Computed values

B1 barium sulfide, (110) face, film 17.8 angstroms in thickness / PBE0@PBE / CBM depth below vacuum 1.50 eV [observed: BaS (cubic, Fm-3m): electron affinity = 0.84 eV (800 K)]
SnSi2CGe2 [Imm2], (100) surface, 3.8 Å film / GGA-PBEsol / CBM depth below vacuum 4.13 eV
Na2S [Pnma], (001) surface, 8.3 Å film / GGA-PBEsol / CBM depth below vacuum 1.87 eV
InGaAlSb3 [P3m1], (11-20) surface, 6.7 Å film / GGA-PBE / CBM depth below vacuum 4.51 eV
GeSi5 [Imm2], (100) surface, 5.8 Å film, hydrogen-capped / GGA-PBEsol / CBM depth below vacuum 3.42 eV
zincblende SiGe, (110) face, H-terminated 3.9 Å slab / DFT-LDA / CBM depth below vacuum 2.82 eV
rutile titanium dioxide, (100) face, film 4.6 angstroms in thickness / GGA-PBEsol / CBM depth below vacuum 4.70 eV [observed: TiO2 (rutile, P42/mnm): electron affinity = 4 eV (single crystal, derived from Au barrier height, assuming effective mass 9 m0, Au Schottky barrier)]
2H-CuGaO2 [P63/mmc], (11-20) surface, 4.5 Å film / HSEsol / CBM depth below vacuum 3.64 eV
TlAlPAs [P3m1], (11-20) surface, 6.2 Å film / optB88-vdW / CBM depth below vacuum 4.74 eV
monoclinic AlInO3 [C2/m], (001) face, film 11.7 angstroms in thickness / GGA-PBE / CBM depth below vacuum 5.42 eV
trigonal AlGaNAs [P3m1], (11-20) face, film 7.1 angstroms in thickness / GGA-PBE / CBM depth below vacuum 4.01 eV
monoclinic ZnCdSe2 [Cm], (010) face, film 8.3 angstroms in thickness / GGA-PBEsol / CBM depth below vacuum 4.05 eV